Computed values

parallel bilayer of PtSe2 on HfS2 in AbC CaB stacking, sites labeled bottom to top, uppercase for anions and lowercase for cations, strained to the same lattice parameter
functional: optB86b-vdW
remark: not checked against measurements; sensitive to the choice of valence shells
stacking energy relative to AbC AbC: 82.63 meV per unit cell
perpendicular distance between facing atomic planes of neighbouring layers: 3.606 Å

bilayer van der Waals heterostructure of PtSe2 on HfSe2 with parallel AbC BcA stacking, sites labeled bottom to top, uppercase for anions and lowercase for cations, strained to the same lattice parameter
functional: rev-vdW-DF2
remark: not checked against measurements; sensitive to the choice of valence shells
stacking energy relative to AbC AbC: 30.71 meV per unit cell
perpendicular distance between facing atomic planes of neighbouring layers: 3.115 Å

parallel bilayer of PtSe2 on SnS2 with its upper layer shifted 5/6 of the cell's long diagonal from AbC CaB stacking, sites lettered from the bottom, anions in capitals, strained to a common lattice, AbC AbC is at 1/3
functional: r2SCAN+rVV10
remark: not checked against measurements
stacking energy relative to AbC AbC: 50.66 meV per unit cell
perpendicular distance between facing atomic planes of neighbouring layers: 3.499 Å
electrostatic potential of the top vacuum region relative to the bottom one: -37.2 mV

a parallel bilayer of HfSe2 on ZrSe2 midway between AbC AbC and AbC BcA stacking, sites lettered from the bottom, anions in capitals, strained to a common lattice
functional: HSE06-D3(BJ) on r2SCAN+rVV10 geometries
remark: not checked against measurements; sensitive to the layer spacing, which this method didn't relax
stacking energy relative to AbC AbC: 45.43 meV per unit cell

parallel bilayer of PtSe2 with its upper layer shifted 1/6 of the cell's long diagonal from AbC CaB stacking, sites lettered from the bottom, anions in capitals, AbC AbC is at 1/3
functional: r2SCAN+rVV10
remark: not checked against measurements
stacking energy relative to AbC AbC: 71.21 meV per unit cell
perpendicular distance between facing atomic planes of neighbouring layers: 3.485 Å

parallel bilayer of SnS2 on HfS2 midway between AbC AbC and AbC BcA stacking, sites labeled bottom to top, uppercase for anions and lowercase for cations, strained to the same lattice parameter
functional: HSE06-D3(BJ) on r2SCAN+rVV10 geometries
remark: not checked against measurements; sensitive to the layer spacing, which this method didn't relax
stacking energy relative to AbC AbC: 29.82 meV per unit cell

two-layer ZrSe2 in parallel orientation (bottom layer AbC, top layer BcA), site letters run upward through the stack, cations lowercase and anions uppercase
functional: HSE06-D3(BJ) on r2SCAN+rVV10 geometries
remark: not checked against measurements; sensitive to the layer spacing, which this method didn't relax
stacking energy relative to AbC AbC: 47.09 meV per unit cell

a parallel bilayer of SnSe2 on ZrSe2 with its upper layer shifted 5/12 of the cell's long diagonal from AbC CaB stacking, sites lettered from the bottom, anions in capitals, strained to a common lattice, AbC AbC is at 1/3
functional: r2SCAN+rVV10
remark: not checked against measurements
stacking energy relative to AbC AbC: 11.19 meV per unit cell
perpendicular distance between facing atomic planes of neighbouring layers: 3.166 Å
electrostatic potential of the top vacuum region relative to the bottom one: 1.9 mV

parallel bilayer of PtSe2 on ZrS2 in AbC CaB stacking, sites labeled bottom to top, uppercase for anions and lowercase for cations, strained to the same lattice parameter
functional: LDA
remark: not checked against measurements
stacking energy relative to AbC AbC: 93.67 meV per unit cell
perpendicular distance between facing atomic planes of neighbouring layers: 3.459 Å
electrostatic potential of the top vacuum region relative to the bottom one: 238.5 mV

parallel bilayer of PtS2 with its upper layer shifted 7/12 of the cell's long diagonal from AbC CaB stacking, sites lettered from the bottom, anions in capitals, AbC AbC is at 1/3
functional: r2SCAN+rVV10
remark: not checked against measurements
stacking energy relative to AbC AbC: 28.16 meV per unit cell
perpendicular distance between facing atomic planes of neighbouring layers: 3.103 Å

parallel bilayer of SnSe2 on HfSe2 with its upper layer shifted 7/12 of the cell's long diagonal from AbC CaB stacking, sites lettered from the bottom, anions in capitals, strained to a common lattice, AbC AbC is at 1/3
functional: r2SCAN+rVV10
remark: not checked against measurements
stacking energy relative to AbC AbC: 19.64 meV per unit cell
perpendicular distance between facing atomic planes of neighbouring layers: 3.264 Å
electrostatic potential of the top vacuum region relative to the bottom one: -48.6 mV

parallel bilayer of HfS2 on ZrS2 midway between AbC AbC and AbC BcA stacking, sites labeled bottom to top, uppercase for anions and lowercase for cations, strained to the same lattice parameter
functional: optB86b-vdW
remark: not checked against measurements; sensitive to the choice of valence shells
stacking energy relative to AbC AbC: 26.20 meV per unit cell
perpendicular distance between facing atomic planes of neighbouring layers: 3.091 Å

two-layer SnS2 in parallel orientation (bottom layer AbC, top layer BcA), site letters run upward through the stack, cations lowercase and anions uppercase
functional: HSE06-D3(BJ) on r2SCAN+rVV10 geometries
remark: not checked against measurements; sensitive to the layer spacing, which this method didn't relax
stacking energy relative to AbC AbC: 13.54 meV per unit cell

parallel bilayer of SnSe2 midway between AbC AbC and AbC BcA stacking, site letters run upward through the stack, cations lowercase and anions uppercase
functional: rev-vdW-DF2
remark: not checked against measurements; sensitive to the choice of valence shells
stacking energy relative to AbC AbC: 36.92 meV per unit cell
perpendicular distance between facing atomic planes of neighbouring layers: 3.125 Å